compound, symmetry, case, functional, result
RuAl2, P-3m1, -, revPBE, lowest optical phonon at the zone centre (negative if imaginary) 165.9 cm⁻¹
Pd2Co5Mn, P3m1, -, MACE-MPA-0 (machine-learned potential), lowest optical phonon at the zone centre (negative if imaginary) 42.04 cm⁻¹
P, -, "sheet, -0.8% biaxial strain in its plane", DFT-PBE, lowest optical phonon at the zone centre (negative if imaginary) 134.0 cm⁻¹
Na2MgSe2, Ibam, -1.2% uniaxial strain along [001], DFT-PBEsol, lowest optical phonon at the zone centre (negative if imaginary) 48.26 cm⁻¹; mean electronic relative permittivity 4.434; long-wavelength refractive index (mean over directions) 2.106
VF2, P4_2/mnm, -0.5% biaxial strain in the (001) plane, MACE-MPA-0 (machine-learned potential), lowest optical phonon at the zone centre (negative if imaginary) 61.72 cm⁻¹
ordered Ge2.5Si0.5N4, I-4, -, DFT (LDA), lowest optical phonon at the zone centre (negative if imaginary) 156.9 cm⁻¹; mean electronic relative permittivity 5.403; long-wavelength refractive index (mean over directions) 2.324; birefringence (extraordinary less ordinary index) -0.003
cubic PbHfO3, Pm-3m, -, LAK, lowest optical phonon at the zone centre (negative if imaginary) -108.6 cm⁻¹
MoP, P-6m2, -1.6% biaxial strain in the (0001) plane, DFT (LDA), lowest optical phonon at the zone centre (negative if imaginary) 427.7 cm⁻¹
AlOCl, Pmmn, "+2% uniaxial strain along [100], other dimensions held", PBE+D3(BJ), lowest optical phonon at the zone centre (negative if imaginary) 119.3 cm⁻¹
Al2Mg2Ba, Cm, -, PET-OMat-S (machine-learned potential), lowest optical phonon at the zone centre (negative if imaginary) 62.79 cm⁻¹
Ta4InTe4Se4, F-43m, -, MACE-MPA-0 (machine-learned potential), lowest optical phonon at the zone centre (negative if imaginary) 44.71 cm⁻¹
CrCl3, -, 2D sheet, DFT-PBE, lowest optical phonon at the zone centre (negative if imaginary) 106.7 cm⁻¹